Simulation summary

r²SCAN predicts that the (001) surface of ZrIrGa2 in Cmcm (12.8 Å film) has a mean nearest-neighbor separation of 2.593 Å, a distance between the top and bottom atomic planes of the slab of 12.17 Å and a smallest interatomic separation of 2.500 Å. r²SCAN gives the point defect Fe_W in Ta2NbWS8 in P-6m2 (site fraction 1/4) a DOS near EF (about ±0.4 eV) of 0.382 states/eV per atom, a spin polarization P close to the Fermi level of -43.32 %, a net μ_spin per cell of 6.83 Bohr magnetons and a maximum spin magnetic moment on a single atom of 2.715 Bohr magnetons. GGA-PBEsol gives the point defect Mn_Sc in Sc2PtPd in P4/mmm (site fraction 1/16) a DOS near EF (about ±0.4 eV) of 0.653 states/eV per atom, a spin polarization P close to the Fermi level of -3.85 %, a net μ_spin per cell of 4.467 Bohr magnetons and a maximum spin magnetic moment on a single atom of 4.049 Bohr magnetons. r²SCAN+D3(BJ) gives the point defect B_C (site 2 of 2) in RbKPdC2 in P3m1 (site fraction 1/12) (remark: doubtful) a net μ_spin per cell of 1 Bohr magnetons and a maximum spin magnetic moment on a single atom of 0.244 Bohr magnetons.